First-principles data

[r2SCAN] Np2NiC2 (No. 139): density = 12.13 g/cm³, energy above competing phases = 43 meV/atom, cohesive energy = 5.98 eV/atom, states at Fermi level = 0.54 per eV per atom
[r2SCAN] AcPdGaSi2 (No. 107): net moment = 0.00 μB/atom
[our DFT code (HSE06)] hBN with C on B(1,0) B(1,1) N(0,0) N(1,-1) and O on N(-1,-1) and Be on B(-1,-1) at (−1, −1)% strain: zero-phonon line = 3.375 eV, Huang-Rhys factor S = 1.32, Stark dipole = 7.18 D, triplet above the ground state = 2.82 eV
[r2SCAN] InSn2TaO8 (C2/m): electronic permittivity = 4.37, lowest optical vibration at Γ = 93 cm⁻¹, highest vibration at Γ, with the longitudinal shift = 820 cm⁻¹
[VASP (PBEsol)] Fe Σ3(111) with Nb and Sn: segregation energy = -1.13 eV per solute, boundary expansion = 1.48 Å
[r2SCAN+rVV10] KPd2AlBi (I4/mmm): computed band gap = 0.00 eV
[r2SCAN+rVV10] Ba3Si4H2 (No. 166): density = 4.15 g/cm³, cohesive energy = 3.88 eV/atom, states at Fermi level = 0.162 per eV per atom
[r2SCAN] CaLa2PtGe2 (No. 62), (101) surface: surface energy = 0.68 J/m2